{"formula": "rubidium beryllium borate fluoride (RbBe2(BO3)F2)", "sg": "R-3c, #167", "xc": "r²SCAN", "ΔE(VB1–VB2) [eV]": 0.00}